Calculated properties

Crystal & Functional & Remark & Result \\
\hline
Au(001) on LaScO3(001) (orthorhombic perovskite structure) & r2SCAN+rVV10 with HSE06 band edges & - & barrier height Φ$_{Bn}$ 3.20 eV \\
interface between W and InAlP$_2$(110) & r2SCAN with HSE06 band edges & this method failed a lab check: a barrier's change between two contacts on one III–V crystal; this method failed a lab check: a barrier's change between two nitrides or other such compounds on Si or Ge & barrier height Φ$_{Bn}$ 0.839 eV; barrier height Φ$_{Bp}$ 1.39 eV \\